ωB97M-V/SMD//B3LYP-D4 with no outer waters run on aqueous species Ca(C₁₀H₁₂N₂O₈)(H₂O)₂²⁻, dodecahedral, singlet, ligand bound by 2 amine N and 4 carboxyl O; ligand, in any protonation state: ethylenediaminetetraacetate finished: intrinsic atomic orbital charge on Ca = 1.72 e, intrinsic atomic orbital charge on the ethylenediaminetetraacetate ligand = -3.74 e, mean intrinsic atomic orbital charge per water ligand = 0.01 e, intrinsic atomic orbital charge on the most positive H = 0.421 e